DFT results

crystal	case	theory	density of states within about 0.2 eV of the Fermi level [states/eV per atom]
Ga2Y	(11-20) slab, ~13 Å thick, outermost Ga replaced by Si	WC	0.475